Simulation summary

Task: estimate the HSE result for the point defect B<sub>Al</sub> in 2H-aluminum nitride (charge +1, spin 1/2, about Cs symmetry, nucleus: Al with 4 N at 1.87 to 1.90 Å, 1.9 Å from the atom with the most spin).
Answer: quadrupole coupling eQVzz/h of ²⁷Al 5.46 MHz, field-gradient asymmetry η 0.10, net spin on the atom (in its Voronoi cell) 0.002 electrons, net s spin on the atom (in its PAW sphere) -0.003 electrons, net p spin on the atom (in its PAW sphere) -0.004 electrons and net d spin on the atom (in its PAW sphere) 0.004 electrons